Simulation summary

r2SCAN predicts that threefold-coordinated Si atom bonded to two Si and one O, close to the SiO2/Si(001) interface (1.2 Å into the Si from interface 1, total charge 0, reaction: Si• + HF → Si-F + H) (remark: one path at one site in one model; not checked against measurements) has a ΔE_rxn (separated reactants → separated products) of -0.32 eV.